Calculated properties

compound & symmetry & case & theory & result \\
\hline
K₄ZnSb₂ & #166 & (10-10) face, 8.6 Å slab & HSE06 hybrid DFT & computed bandgap 0.89 eV \\
Y3Se2 & R-3c & (10-11) surface, 11.3 Å film & HISS & D(E) averaged from about 0.2 eV below to about 0.2 eV above E_F 0.583 states/eV per atom \\
aluminum antimonide (AlSb) & #205 & Cd_Al, 1 in every 16 substituted & DFT-LDA & computed gap between the highest occupied and lowest unoccupied levels 0.000 eV \\
BaSrAg₂Zn₂ & #164 & (11-20) face, 6.9 Å slab & r2SCAN meta-GGA & work function Φ 2.93 eV \\